First-principles data

| Compound | System | Method | Remark | Work function Φ of the uncoated substrate [eV] |
|---|---|---|---|---|
| bare Ir(111) substrate | ordered monolayer of the carboxylic acid C19H38O2 (R-COOH → RCOO* + ½ H2, R = octadecyl), packing density 4.49 molecules/nm², 2 per supercell | r²SCAN+rVV10 on rev-vdW-DF2 geometries | not checked against measurements | 5.64 |